{"formula": "GeS", "case": "point defect N_S in a sheet, doped with 6.25% nitrogen", "xc": "HSE06 hybrid DFT", "remark": "doubtful: a missing or small moment may come from starting with too little spin, or none", "work function [eV]": 6.25}
{"formula": "NbNi4 (1 0 0) surface", "sg": "Imma, #74", "case": "film 7.6 angstroms in thickness", "xc": "HSE06 hybrid DFT", "work function [eV]": 4.51}
{"formula": "RuCoCu (10-10) surface", "sg": "P-3m1, #164", "case": "film 4.5 angstroms in thickness", "xc": "HSE12", "remark": "doubtful: the run may have ended in a false, metastable or unconverged electronic or spin state", "work function [eV]": 4.28}
{"formula": "Ti2PtAl3 (1 0 0) surface", "sg": "Cmmm, #65", "case": "film 9.5 angstroms in thickness", "xc": "r2SCAN meta-GGA", "work function [eV]": 4.06}
{"formula": "LaHfAu2Ga2", "sg": "P-6m2", "case": "(11-20) surface, 4.4 Å film", "xc": "r2SCAN meta-GGA", "work function [eV]": 4.15}
{"formula": "ScCu4P2 (11-20) surface", "sg": "R-3m, #166", "case": "film 3.9 angstroms in thickness", "xc": "DFT-LDA", "work function [eV]": 4.67}
{"formula": "YHfPt4Ga2", "sg": "P-6m2", "case": "(11-20) surface, 8.6 Å film", "xc": "HSE06 hybrid DFT", "work function [eV]": 4.28}
{"formula": "BaCaAg2Zn2", "sg": "P-3m1", "case": "(11-20) surface, 4.7 Å film", "xc": "HSE06 hybrid DFT", "work function [eV]": 3.10}
{"formula": "fluorite-type PtSn2", "sg": "Fm-3m", "case": "(110) surface, 9.1 Å film", "xc": "r2SCAN meta-GGA", "work function [eV]": 4.48}
{"formula": "La2Fe2Al2C (0 1 0) surface", "sg": "C2/m, #12", "case": "film 4.2 angstroms in thickness", "xc": "DFT-LDA", "work function [eV]": 3.44}
{"formula": "BaYIn2 (1 1 0) surface", "sg": "P4/mmm, #123", "case": "film 11.0 angstroms in thickness", "xc": "r2SCAN meta-GGA", "work function [eV]": 3.05}
{"formula": "Zr2PtPdGa2 (11-20) surface", "sg": "P-6m2, #187", "case": "film 11.2 angstroms in thickness", "xc": "r2SCAN meta-GGA", "work function [eV]": 4.55}
{"formula": "Sr6Pt2Pd", "case": "(10-10) surface slab, approximately 13 Å thick, indexed in the unit cell of the ordered structure", "xc": "r2SCAN meta-GGA", "work function [eV]": 2.66}
{"formula": "Sc6Se2S3", "sg": "C2/m", "case": "(010) surface, 11.0 Å film", "xc": "HSE06 hybrid DFT", "work function [eV]": 3.14}
{"formula": "Ca2Mg6Y (11-20) surface", "sg": "P6/mmm, #191", "case": "film 13.6 angstroms in thickness", "xc": "HSE06 hybrid DFT", "work function [eV]": 3.61}
{"formula": "ZrCu2Si2 (1 0 0) surface", "sg": "I4/mmm, #139", "case": "film 9.3 angstroms in thickness", "xc": "DFT (PBEsol)", "work function [eV]": 4.72}
{"formula": "BaAu2GaSi", "sg": "P4/nmm", "case": "(100) surface, 9.1 Å film", "xc": "r2SCAN meta-GGA", "work function [eV]": 3.59}
{"formula": "GdGa2 (11-20) surface", "sg": "P6/mmm, #191", "case": "film 4.2 angstroms in thickness", "xc": "HSE12s", "work function [eV]": 3.98}
{"formula": "BaMgPdAl (11-20) surface", "sg": "R3m, #160", "case": "film 4.5 angstroms in thickness", "xc": "HSE06 hybrid DFT", "work function [eV]": 3.04}
{"formula": "WGe2 (1 0 1) surface", "sg": "I4/mmm, #139", "case": "film 15.3 angstroms in thickness", "xc": "TASK", "work function [eV]": 4.81}
{"formula": "Ni4Au2Si7 (0 0 1) surface", "sg": "C2/m, #12", "case": "film 22.4 angstroms in thickness", "xc": "r2SCAN meta-GGA", "work function [eV]": 4.93}
{"formula": "Hf2CuGe", "case": "(010) surface slab, around 8 Å in thickness, indices relative to the ordered structure's axes, outermost Cu exchanged for Au", "xc": "mBEEF", "work function [eV]": 4.22}
{"formula": "Ta3WMn2", "case": "(101) surface slab, t_film ≈ 12 Å, surface ∥ parent {310}_cubic, outermost Mn → Fe", "xc": "DFT (PBEsol)", "work function [eV]": 4.32}
{"formula": "Ti2Ru5Al3 (1 1 0) surface", "sg": "P2/m, #10", "case": "film 11.1 angstroms in thickness", "xc": "HISS", "work function [eV]": 3.70}
{"formula": "AlB2 (11-20) surface", "sg": "P6/mmm, #191", "case": "film 4.5 angstroms in thickness", "xc": "vdW-DF3-opt2", "remark": "doubtful", "work function [eV]": 5.08}
{"formula": "V4CrCo", "sg": "P4/mmm", "case": "(110) surface, 6.1 Å film", "xc": "DFT (PBEsol)", "work function [eV]": 4.79}
{"formula": "MoRu (1 0 0) surface", "sg": "C2, #5", "case": "film 7.0 angstroms in thickness", "xc": "vdW-DF-cx", "work function [eV]": 4.00}
{"formula": "Co2AuSn4", "sg": "R-3m", "case": "(0001) surface, 9.0 Å film", "xc": "DFT (PBEsol)", "work function [eV]": 4.18}
{"formula": "Ta3Ge2 (1 0 0) surface", "sg": "P4/mbm, #127", "case": "film 13.6 angstroms in thickness", "xc": "r²SCAN+SOC", "work function [eV]": 4.41}
{"formula": "Zr2Ta3Ge4 (0 1 0) surface", "sg": "P21/c, #14", "case": "film 10.4 angstroms in thickness", "xc": "r²SCAN+SOC", "work function [eV]": 3.62}
{"formula": "Co3Ga", "sg": "I4/mmm", "case": "(100) surface, 7.2 Å film", "xc": "HSE06 hybrid DFT", "work function [eV]": 4.19}
{"formula": "Ag2CuSnTe4 (1 0 0) surface", "sg": "I-42m, #121", "case": "film 15.3 angstroms in thickness", "xc": "r2SCAN meta-GGA", "work function [eV]": 4.94}